{"compound": "rhombohedral MgIn₂TiS₆", "space_group": "#146", "system": "cell parameters taken from MgBi₂TiS₆", "method": "PBEsol", "nearest-neighbor distance averaged over all atoms [Å]": 2.521, "avg. NN distance at the In site (6 neighbors) [Å]": 2.696}
{"compound": "zinc aluminum selenide", "system": "free-standing 2D crystal", "method": "PBEsol", "nearest-neighbor distance averaged over all atoms [Å]": 2.408, "thickness excluding van der Waals radii [Å]": 9.592, "a-axis lattice constant [Å]": 3.814, "average first-shell bond length around the Se site [Å]": 2.449}
{"compound": "BiSb₅Se₃Te₆", "system": "free-standing 2D crystal, uniaxial strain of +1.5% parallel to the shortest primitive vector, no Poisson relaxation", "method": "PBEsol", "nearest-neighbor distance averaged over all atoms [Å]": 2.974, "thickness excluding van der Waals radii [Å]": 7.050, "shortest Se–neighbor distance in the first coordination shell [Å]": 2.991, "longest Se bond length in the first coordination shell [Å]": 3.047}
{"compound": "tetragonal BaAg₂Se₂", "space_group": "#139", "system": "+2% biaxial strain parallel to (001), zero out-of-plane strain", "method": "PBE", "nearest-neighbor distance averaged over all atoms [Å]": 2.955, "shortest Se–neighbor distance in the first coordination shell [Å]": 2.813, "longest Se bond length in the first coordination shell [Å]": 2.813}
{"compound": "tetragonal Fe₄Co₃Pt", "space_group": "#123", "system": "cell parameters taken from Fe₄Co₃Ni", "method": "PBE", "nearest-neighbor distance averaged over all atoms [Å]": 2.436, "avg. NN distance at the Pt site (8 neighbors) [Å]": 2.516}
{"compound": "monoclinic TaW₂N₃", "space_group": "#8", "system": "cell parameters taken from TaNb₂N₃", "method": "r2SCAN", "nearest-neighbor distance averaged over all atoms [Å]": 2.214, "avg. NN distance at the W site (6 neighbors) [Å]": 2.234}
{"compound": "rhombohedral ordered InP₀.₅As₀.₅", "space_group": "#160", "system": "under uniaxial strain of +3% in the [112̄0] direction, other dimensions fixed", "method": "PBEsol", "nearest-neighbor distance averaged over all atoms [Å]": 2.592, "shortest In–neighbor distance in the first coordination shell [Å]": 2.563, "longest In bond length in the first coordination shell [Å]": 2.651}
{"compound": "monoclinic MgSnSi₂O₇", "space_group": "#5", "system": "cell parameters taken from CdSnSi₂O₇", "method": "PBE", "nearest-neighbor distance averaged over all atoms [Å]": 1.738, "avg. NN distance at the Mg site (4 neighbors) [Å]": 2.153}
{"compound": "orthorhombic ordered Sn₀.₅Ge₀.₅N", "space_group": "#46", "system": "+3% biaxial strain parallel to (010), zero out-of-plane strain", "method": "PBE", "nearest-neighbor distance averaged over all atoms [Å]": 2.004, "shortest N–neighbor distance in the first coordination shell [Å]": 1.869, "longest N bond length in the first coordination shell [Å]": 1.962}
{"compound": "rhombohedral CdInAlO₄", "space_group": "#160", "system": "cell parameters taken from MgInAlO₄", "method": "PBE", "nearest-neighbor distance averaged over all atoms [Å]": 1.933, "avg. NN distance at the Cd site (4 neighbors) [Å]": 2.097}
{"compound": "Mg3CdZn2O6", "space_group": "Cm", "system": "+3% uniaxial strain along [010], other dimensions held", "method": "PBEsol", "nearest-neighbor distance averaged over all atoms [Å]": 2.002, "shortest Zn–neighbor distance in the first coordination shell [Å]": 1.975, "longest Zn bond length in the first coordination shell [Å]": 2.028}
{"compound": "hexagonal LiHgB₁₂", "space_group": "#191", "system": "cell parameters taken from LiHgC₁₂", "method": "PBE", "remark": "doubtful", "nearest-neighbor distance averaged over all atoms [Å]": 1.710}
{"compound": "tungsten diselenide", "system": "free-standing 2D crystal, cell parameters taken from WS₂", "method": "PBEsol", "nearest-neighbor distance averaged over all atoms [Å]": 2.504, "thickness excluding van der Waals radii [Å]": 3.449, "avg. NN distance at the Se site (3 neighbors) [Å]": 2.504}
{"compound": "monoclinic NaMg₄LaSb₄", "space_group": "#10", "system": "cell parameters taken from NaMg₄LaBi₄", "method": "PBEsol", "nearest-neighbor distance averaged over all atoms [Å]": 2.966, "avg. NN distance at the Sb site (7 neighbors) [Å]": 3.095}
{"compound": "AsGaSe2Te", "system": "sheet, +1.5% biaxial strain in its plane", "method": "PBEsol", "nearest-neighbor distance averaged over all atoms [Å]": 2.624, "thickness excluding van der Waals radii [Å]": 6.298, "shortest Ga–neighbor distance in the first coordination shell [Å]": 2.591, "longest Ga bond length in the first coordination shell [Å]": 2.780}
{"compound": "cubic strontium titanate", "space_group": "#221", "system": "cell parameters taken from SrZrO₃", "method": "PBE", "nearest-neighbor distance averaged over all atoms [Å]": 2.260, "avg. NN distance at the Ti site (6 neighbors) [Å]": 2.087}
{"compound": "trigonal TiIr₂Al₃", "space_group": "#164", "system": "cell parameters taken from TiNi₂Al₃", "method": "PBE", "nearest-neighbor distance averaged over all atoms [Å]": 2.601, "avg. NN distance at the Ir site (12 neighbors) [Å]": 2.679}
{"compound": "S", "space_group": "Pm-3m", "system": "+1.5% uniaxial strain along [111], other dimensions held", "method": "PBE", "nearest-neighbor distance averaged over all atoms [Å]": 2.590, "shortest S–neighbor distance in the first coordination shell [Å]": 2.590, "longest S bond length in the first coordination shell [Å]": 2.590}
{"compound": "hexagonal LiPt₂Sn", "space_group": "#194", "system": "+1.5% biaxial strain parallel to (0001), zero out-of-plane strain", "method": "r2SCAN", "nearest-neighbor distance averaged over all atoms [Å]": 2.702, "shortest Li–neighbor distance in the first coordination shell [Å]": 2.707, "longest Li bond length in the first coordination shell [Å]": 3.320}
{"compound": "hexagonal Cs₂Cd₃N₂S", "space_group": "#191", "system": "cell parameters taken from Cs₂Zn₃N₂S", "method": "LDA", "nearest-neighbor distance averaged over all atoms [Å]": 2.382, "avg. NN distance at the Cd site (2 neighbors) [Å]": 1.775}
{"compound": "tetragonal PbSn₄Se₅", "space_group": "#139", "system": "[100] axis strained uniaxially by +1.5%", "method": "PBEsol", "remark": "doubtful: the k-mesh, or the interpolation on it, may be too coarse", "nearest-neighbor distance averaged over all atoms [Å]": 2.962, "shortest Se–neighbor distance in the first coordination shell [Å]": 2.946}
{"compound": "trigonal NaAg₂Br₂I", "space_group": "#156", "system": "+3% biaxial strain parallel to (112̄0), zero out-of-plane strain", "method": "PBEsol", "nearest-neighbor distance averaged over all atoms [Å]": 2.908, "shortest Na–neighbor distance in the first coordination shell [Å]": 2.968, "longest Na bond length in the first coordination shell [Å]": 3.327}
{"compound": "Al2O3", "space_group": "R3m", "system": "+1.5% uniaxial strain along [11-20], other dimensions held", "method": "PBE", "nearest-neighbor distance averaged over all atoms [Å]": 1.887, "shortest O–neighbor distance in the first coordination shell [Å]": 1.764, "longest O bond length in the first coordination shell [Å]": 2.026}
{"compound": "orthorhombic iron monophosphide", "space_group": "#62", "system": "cell parameters taken from FeAs", "method": "PBE", "nearest-neighbor distance averaged over all atoms [Å]": 2.321, "avg. NN distance at the P site (6 neighbors) [Å]": 2.422}
{"compound": "rhombohedral CePbAl₂O₆", "space_group": "#155", "system": "-3.6% biaxial strain parallel to (0001), zero out-of-plane strain", "method": "PBE", "nearest-neighbor distance averaged over all atoms [Å]": 1.968, "shortest Ce–neighbor distance in the first coordination shell [Å]": 2.265, "longest Ce bond length in the first coordination shell [Å]": 2.265}
{"compound": "monoclinic ZrVSe₂Te₂", "space_group": "#6", "system": "sheared by +6.75% between the [010] and [001] axes", "method": "PBE+D3(BJ)", "nearest-neighbor distance averaged over all atoms [Å]": 2.609, "shortest Zr–neighbor distance in the first coordination shell [Å]": 2.615, "longest Zr bond length in the first coordination shell [Å]": 2.935}
{"compound": "tetragonal LaBiAl₂O₆", "space_group": "#121", "system": "+3.6% biaxial strain parallel to (001), zero out-of-plane strain", "method": "r2SCAN", "nearest-neighbor distance averaged over all atoms [Å]": 2.054, "shortest O–neighbor distance in the first coordination shell [Å]": 1.904, "longest O bond length in the first coordination shell [Å]": 1.977}
{"compound": "BiSb₃Se₃Te₃", "system": "free-standing 2D crystal, in-plane strain: -1.2%, biaxial", "method": "PBEsol", "nearest-neighbor distance averaged over all atoms [Å]": 2.888, "thickness excluding van der Waals radii [Å]": 7.228, "shortest Bi–neighbor distance in the first coordination shell [Å]": 2.858, "longest Bi bond length in the first coordination shell [Å]": 3.051}
{"compound": "PdPtS4O10", "space_group": "P-1", "system": "on the lattice of PdPtSe4O10", "method": "rVV10", "nearest-neighbor distance averaged over all atoms [Å]": 1.621, "avg. NN distance at the S site (3 neighbors) [Å]": 1.595}
{"compound": "monoclinic Pb₂Ti₄O₉F₂", "space_group": "#12", "system": "sheared by +1.12% between the [010] and [100] axes", "method": "PBEsol", "nearest-neighbor distance averaged over all atoms [Å]": 1.982, "shortest F–neighbor distance in the first coordination shell [Å]": 2.279, "longest F bond length in the first coordination shell [Å]": 2.565}
{"compound": "monoclinic InAl₂N₃", "space_group": "#8", "system": "+2.4% biaxial strain parallel to (010), zero out-of-plane strain", "method": "PBE", "nearest-neighbor distance averaged over all atoms [Å]": 1.973, "shortest N–neighbor distance in the first coordination shell [Å]": 1.890, "longest N bond length in the first coordination shell [Å]": 2.224}
{"compound": "monoclinic CdMnTe₂", "space_group": "#8", "system": "under uniaxial strain of +1.5% in the [010] direction, other dimensions fixed", "method": "PBEsol", "nearest-neighbor distance averaged over all atoms [Å]": 2.709, "shortest Cd–neighbor distance in the first coordination shell [Å]": 2.790, "longest Cd bond length in the first coordination shell [Å]": 2.813}